Computed values

crystal & space group & system & functional & highest phonon energy [meV] \\
\hline
Ag2Au3 & I4/mmm & - & DFT (r2SCAN) & 20 \\
Ta4CoP & P4/mcc & - & PBEsol+SOC & 47 \\
calcium fluoride & Fm-3m & negative charge carriers (e⁻) & PBEsol on HSE06 bands & 59 \\
Y2MgCu2 & P4/mbm & - & DFT (r2SCAN) & 27 \\
Sr3Ir4Ga4 & I-43m & - & PBEsol+SOC & 34 \\
magnesium telluride & F-43m & holes & PBEsol on HSE06 bands+SOC & 36 \\
TaW & Cm & - & DFT (r2SCAN) & 25 \\
CaRh2B2 & Fddd & - & DFT (r2SCAN) & 99 \\
In3S4 & Fd-3m & - & DFT (r2SCAN) & 37 \\
Y2Pt2In & P4/mbm & - & PBEsol+SOC & 24 \\
Ru4Al3B2 & P4/mmm & - & DFT (r2SCAN) & 82 \\
LaCuAl3 & I4mm & - & DFT (r2SCAN) & 42 \\